Simulation summary

## WNb2C3 (P-3m1), +1% biaxial strain in the (0001) plane
vdW-DF2 results
mean density of states in a window of roughly ±0.2 eV centred on E_F: 0.425 states/eV per atom

## ordered Si2.5Ge0.5C2 (R3m)
DFT (LDA) results
mean density of states in a window of roughly ±0.2 eV centred on E_F: 0.195 states/eV per atom